With PBE+D3(BJ), we obtain for S(W)× in WTaSSe₃ in #156 (supercell of 24 atoms) a density of electronic states g(E) within roughly 0.4 eV on either side of the Fermi level of 0.551 states/eV per atom.